Crystal	Space group	Theory	Result
NaVWO6	Cm, no. 8	r2SCAN meta-GGA	V quadrupolar coupling magnitude 5.19 MHz; highest V NQR frequency 1.10 MHz; electric field gradient V_zz at W -15.9 ×10²¹ V/m²; asymmetry parameter of the electric field gradient at W 0.71
Nb2ZnIn	I4/mmm, no. 139	r2SCAN meta-GGA	Zn quadrupolar coupling magnitude 18.5 MHz; highest Zn NQR frequency 5.55 MHz; electric field gradient V_zz at In -15.0 ×10²¹ V/m²; asymmetry parameter of the electric field gradient at In 0.00; In quadrupolar coupling magnitude 280 MHz; highest In NQR frequency 46.7 MHz
LaPt3Ga4	P4/mmm, no. 123	r2SCAN meta-GGA	Ga quadrupolar coupling magnitude 7.45 MHz; highest Ga NQR frequency 3.85 MHz
Nb2MoCo	P4/mmm, no. 123	r2SCAN meta-GGA	Mo quadrupolar coupling magnitude 2.63 MHz; highest Mo NQR frequency 0.789 MHz; electric field gradient V_zz at Co 1.78 ×10²¹ V/m²; asymmetry parameter of the electric field gradient at Co 0.00; Co quadrupolar coupling magnitude 18.1 MHz; highest Co NQR frequency 3.88 MHz
Hf3Ti2In	Cmmm, no. 65	r2SCAN meta-GGA	In quadrupolar coupling magnitude 49.0 MHz; highest In NQR frequency 8.01 MHz
EuMn2Sb2	P-3m1, no. 164	r2SCAN+rVV10	Mn quadrupolar coupling magnitude 10.7 MHz; highest Mn NQR frequency 3.20 MHz; electric field gradient V_zz at Sb -1.76 ×10²¹ V/m²; asymmetry parameter of the electric field gradient at Sb 0.00; Sb quadrupolar coupling magnitude 23.1 MHz; highest Sb NQR frequency 6.93 MHz
Sr3Y2Ge3O12	Ia-3d, no. 230	r2SCAN meta-GGA	O quadrupolar coupling magnitude 5.95 MHz; highest O NQR frequency 1.78 MHz
Sc4SiC2S	P-6m2, no. 187	r2SCAN meta-GGA	S quadrupolar coupling magnitude 4.39 MHz; highest S NQR frequency 2.20 MHz
TaNb4W4	I4/mmm, no. 139	r2SCAN meta-GGA	Nb quadrupolar coupling magnitude 8.60 MHz; highest Nb NQR frequency 1.43 MHz; electric field gradient V_zz at W 6.61 ×10²¹ V/m²; asymmetry parameter of the electric field gradient at W 0.70
Pd3InAl2	P4/mmm, no. 123	r2SCAN meta-GGA	Al quadrupolar coupling magnitude 2.11 MHz; highest Al NQR frequency 0.634 MHz
In8GaBi2	Immm, no. 71	r2SCAN meta-GGA	Bi quadrupolar coupling magnitude 197 MHz; highest Bi NQR frequency 30.3 MHz
δ1-MoN	-	r2SCAN meta-GGA	N quadrupolar coupling magnitude 0.046 MHz; highest N NQR frequency 0.035 MHz